- wurtzite GaN [P63mc], Be on Ga's site next to Ca on Ga's site, net spin 0 μB at charge 0 and 1 μB at charge -1: DD-r2SCAN mass-weighted displacement ΔQ between the charge states (0/-1) 5.08 amu^½ Å, largest displacement of an atom between the charge states (0/-1) 0.76 Å
- amorphous InGaZnO4 generated with a cooling rate of 3 K/ps, Ga atom (neighbours O at 1.82, 1.95 and 1.98 Å; H at 1.56 Å; nearest metal Zn at 3.08 Å; 1.56 Å from the defect) at an O vacancy holding one H (charge -1; as H on metal; the missing O was bonded to 3 Ga; nearest metals Ga at 1.7 Å, Ga at 2.0 Å, Ga at 2.2 Å, Ga at 3.0 Å and Zn at 3.3 Å): DFT (r2SCAN) (remark: such values missed their lab check; a learned potential made the glass; metals trap two of the electrons, and in HSE06 such forms are almost never as stable as charge +1) quadrupole coupling C_Q of ⁷¹Ga 27.3 MHz, field-gradient asymmetry η 0.85
- amorphous SiO2 with 4.1 OH per nm², band of the O-H stretch of hydrogen-bonded OH bonded to Si (the lower in wavenumber of 2 such; one mode per cell) at the reacting site after the step O-H* + O-Ru(C5H5)* → (O)2Ru* + CpH (earlier: RuCp2 binds at O-H and loses Cp as CpH), 1.5 nm² cell: rev-vdW-DF2 (remark: one small patch, and a learned potential made the glass; the product may have lower forms) mean length of the stretching bonds 0.991 Å
- OH-terminated α-Al2O3(0001) with 15.3 bridging OH nm⁻², band of the symmetric C-H stretch of CH3 bonded to N (2 modes per cell) at the reacting site before the step O-H* + O-SiMe2(NMe2)* → (O)2SiMe2* + HNMe2 (earlier: SiMe2(NMe2)2 binds at O-H and loses NMe2 as HNMe2), 1.4 nm² cell: rev-vdW-DF2 (remark: such values missed their lab check in r2SCAN+rVV10) harmonic wavenumber (intensity-weighted mean) 2860 cm-1
- Si(100)-(2×1):F with one F per dimer Si atom, one impact of a neutral 25 eV Ne atom, incident along the normal, aimed at a point 0.1 Å from the highest Si atom, on a line that passes 0.59 Å from F 1.5 Å above the top and 0.10 Å from Si at the top, slab at 0 K, depths below the host's highest atom, negative above it: r2SCAN molecular dynamics (remark: one trajectory, not a mean) gain in potential energy (at 0.8 fs) 0.02 eV, gain in potential energy (at 5.1 fs) 0.21 eV, gain in potential energy (at 9.3 fs) 3.30 eV, gain in potential energy (at 13.4 fs) 10.43 eV, gain in potential energy (at 15.9 fs) 6.29 eV, gain in potential energy (at 23.6 fs) 1.90 eV
- LiNbO3 (lithium niobium oxide) [R3c, rhombohedral], (10-11) surface plane, LiNbO3-type structure, 16.9 Å slab, with a stepped cut in a cell of 5.50 × 9.11 Å at 94°, on one of the slab's two faces, for the outermost O atom: DFT (r2SCAN) (remark: may depend on the slab's thickness; the slab may have begun to change phase, so it may depend on the thickness) Bader charge -0.90 e, shortest O-Nb distance 1.703 Å
- hydroxylated wurtzite ZnO(0001), with 5.6 bridging OH per nm², Sn atom (in ClHOSn; bonded to O and Cl, and to 2 O of the surface) of the adsorbed product of the step O-SnCl3* + H2O → O-SnCl2(OH)* + HCl (earlier: SnCl4 binds at O-H and loses Cl as HCl), coverage 0.92 per nm²: PBEsol ΔSCF on r2SCAN+rVV10 geometries (remark: its lab check passed, but had no case like this; the slab has an unscreened polarization field; the slab's own field lowers the top's lines by roughly 0.2 eV against the substrate's; its calibration, in a metal, may not carry over; the product may have lower forms; less sure, as electrons probably drifted into a level that the hole pulls down) core-level Sn 3d5/2 binding energy (from the vacuum level of the adsorbate-free surface, calibrated to one measured line) 489.80 eV
- pristine (-111) facet of m-ZrO2, surface Zr atom (bonded to 5 O, and to F of the adsorbate; 1.0 Å below the adsorbate-free surface's top heavy atom) beside the adsorbed product of the step WF5* → WF4* + F* (earlier: WF6 dissociates at its bond to F), coverage 0.75 per nm²: PBEsol ΔSCF on r2SCAN+rVV10 geometries (remark: its lab check passed, but had no case like this; the product may have lower forms; less sure for a transition metal in a compound) core-level Zr 3d5/2 binding-energy shift (relative to the substrate's own line) 0.44 eV